Calculated properties

Compound; Case; Functional; Remark; Quadrupole coupling eQVzz/h of ⁷³Ge [MHz]; Net spin on the atom (in its Voronoi cell) [electrons]
argutite (GeO₂); v(Ge), charge -1, spin 1/2, about Cs symmetry, nucleus: Ge with 6 O at 1.85 to 1.93 Å, 2.7 Å from the atom with the most spin; PBEsol on HSE06 geometries; the state is in doubt; 11.2; -0.001